Computed values

[GGA-PBE] HfSeTe, two-dimensional (2D) nanosheet, two layers, parallel, Te over Hf: density of states within about 0.2 eV of the Fermi level = 0.215 states/eV per atom